Q: What does r²SCAN give for mode I cleavage on (111) in TiO₂ (P4₂/mnm) (rutile-type structure, a corrugated cut whose sides interlock by 0.24 Å, with O outermost on both sides) (remark: this cut was chosen for its relaxed work, and a flat one may break fewer bonds)?
A: The decohesion stress at 1.05 Å opening without atomic relaxation is 30.6 GPa, the decohesion stress at 1.4 Å opening without atomic relaxation is 21.9 GPa, the decohesion stress at 1.9 Å opening without atomic relaxation is 12.7 GPa, the decohesion stress at 2.6 Å opening without atomic relaxation is 5.37 GPa and the decohesion stress at 3.6 Å opening without atomic relaxation is 1.33 GPa.